Calculated properties

With DFT-PBEsol, we obtain for tetragonal Zr₂Co₂Cu [P4/mbm] a compression modulus of 158 GPa.